First-principles data

## tetragonal Fe$_2$CoPt$_2$Ni$_3$ (P4mm), neutral Ni$_{\mathrm{Fe}}$ center (next to 4 Co, 4 Ni and 4 Pt), cell size N$_{atoms}$ = 32
r2SCAN meta-GGA results
mean radial shift ⟨Δr⟩ of the defect's first neighbours (negative if inward): -0.003 angstrom
largest displacement of a host atom: 0.017 angstrom

## monoclinic CdZn$_4$S$_2$Te$_3$ (Cm), neutral v$_{\mathrm{Zn}}$ center (site 1 of 4), cell size N$_{atoms}$ = 30
r2SCAN meta-GGA results
mean radial shift ⟨Δr⟩ of the defect's first neighbours (negative if inward): 0.142 angstrom
largest displacement of a host atom: 0.290 angstrom

## orthorhombic Fe$_4$PtPd$_3$ (Pmma), neutral Pt$_{\mathrm{Pd}}$ center (site 3 of 3), cell size N$_{atoms}$ = 32
r2SCAN meta-GGA results
mean radial shift ⟨Δr⟩ of the defect's first neighbours (negative if inward): -0.003 angstrom
largest displacement of a host atom: 0.038 angstrom

## tetragonal SrPtGa$_6$ (P4/mmm), neutral Ga$_{\mathrm{Pt}}$ center, cell size N$_{atoms}$ = 32
r2SCAN meta-GGA results
mean radial shift ⟨Δr⟩ of the defect's first neighbours (negative if inward): 0.072 angstrom
largest displacement of a host atom: 0.072 angstrom